Calculated properties

Calculations on tetragonal SnPbTe₂ (No. 123) with r2SCAN yield a volume per atom of 33.7 A^3/atom.
Calculations on trigonal Nb₅TaO₉Se₃ (No. 157) with PBE+D3(BJ) yield a volume per atom of 14.2 A^3/atom.
Calculations on cubic AlAuLaMg (No. 216) with revPBE yield a volume per atom of 23.7 A^3/atom.
Calculations on ZnAlCrS4 (Imma) with PBE yield a volume per atom of 18.2 A^3/atom.
With PET-OMat-S (machine-learned potential), we obtain for trigonal In₃Ag₂ (No. 164) a volume per atom of 24.0 A^3/atom.
Calculations on monoclinic GaAl₃TeSe₃ (No. 8) with PBE+D3(BJ) yield a volume per atom of 26.0 A^3/atom.
With MACE-MPA-0 (machine-learned potential), we obtain for monoclinic ZrGe₃O₈ (No. 10) a volume per atom of 10.6 A^3/atom.
With PET-OMat-S (machine-learned potential), we obtain for Hf3Zr (P-6m2) a volume per atom of 22.6 A^3/atom.
Calculations on monoclinic In₂Pd₅AgAu₂ (No. 6) with PBE yield a volume per atom of 17.5 A^3/atom.
Calculations on monoclinic Sn₂Ge₃S₂Te₃ (No. 8) with PET-MAD-S 1.6 (machine-learned potential) yield a volume per atom of 27.3 A^3/atom.
Calculations on monoclinic Mg₂Li₄SiGeO₈ (No. 6) with rigid-ion Morse (force field) yield a volume per atom of 10.7 A^3/atom.
With PET-OMat-S (machine-learned potential), we obtain for rhombohedral BiAgAsI (No. 160) a volume per atom of 29.0 A^3/atom.